Computed values

MACE-MPA-0 (machine-learned potential) gives YInN2 (C2/m) a cell volume per atom of 14 A^3/atom.